| crystal | case | functional | remark | result |
|---|---|---|---|---|
| clean TiN(100) | Ta atom (in C12H29N3Ta; bonded to 3 N, and to N of the surface) of the adsorbed product of the step Ta(NtBu)(NEt2)3 → Ta(NtBu)(NEt2)2* + NEt2*, θ = 0.86 nm⁻² | r2SCAN on r2SCAN+rVV10 geometries | the product may have lower forms | ground-state Bader charge of Ta 2.09 e; Ta Bader charge (core-hole state, incl. hole charge) 1.63 e; adsorbate Bader electron gain in the core-hole state (overstates charge transfer) 1.17 |
| bare Ta(110) slab | surface Ta atom (bonded to 10 Ta, and to C and O of the adsorbate; 0.1 Å above the adsorbate-free surface's top heavy atom; one of 3 alike) beside reacted CO2 (split into CO (on Ta) and O (on Ta)), θ = 0.81 nm⁻² | r2SCAN on r2SCAN+rVV10 geometries | other products may be lower | ground-state Bader charge of Ta 0.32 e; Ta Bader charge (core-hole state, incl. hole charge) -0.37 e; initial-state Ta 4f7/2 CLS range over like atoms (max − min) 0.16 eV |
| distorted form of the adsorbate-free c-TaN(100) surface | surface Ta atom (bonded to 5 N, and to C of the adsorbate; 0.6 Å below the adsorbate-free surface's top heavy atom; one of 2 alike) beside reacted CF2 (split into C (on N and Ta) and 2 × F (on Ta)), θ = 0.65 nm⁻² | r2SCAN on r2SCAN+rVV10 geometries | the thin slab distorts; the surface is metastable, as it has a lower form; other products may be lower | ground-state Bader charge of Ta 1.89 e; Ta Bader charge (core-hole state, incl. hole charge) 1.39 e |
| adsorbate-free Ge(100) with buckled Ge-Ge dimers in a p(2×2) arrangement | Ta atom (in C8H24N4Ta; bonded to 4 N, and to Ge of the surface) of reacted Ta(NMe2)5 (split into C8H24N4Ta (on Ge) and C2H6N (on Ge)), θ = 0.78 nm⁻² | r2SCAN on r2SCAN+rVV10 geometries | other products may be lower; less sure, as electrons probably drifted into a level that the hole pulls down | Ta Bader charge (core-hole state, incl. hole charge) 1.96 e; adsorbate Bader electron gain in the core-hole state (overstates charge transfer) 0.50 |
| bare Pt(111) slab | Ta atom (in Cl4Ta; bonded to 4 Cl, and to 3 Pt of the surface) of the adsorbed product of the step TaCl5 → TaCl4* + Cl*, θ = 0.94 nm⁻² | r2SCAN on r2SCAN+rVV10 geometries | the program warned about the relaxation's electronic state; the product may have lower forms | ground-state Bader charge of Ta 2.23 e; Ta Bader charge (core-hole state, incl. hole charge) 1.78 e; adsorbate Bader electron gain in the core-hole state (overstates charge transfer) 1.17 |